We ran r2SCAN on an atomically thin sheet of Bi2InSbTe6 (remark: doubtful) and found that its electron affinity is 4.8 eV.

We ran PET-OMAD-S (machine-learned potential) on MgTiH3 [Cmcm] and found that its volume is 9 Å³ per atom.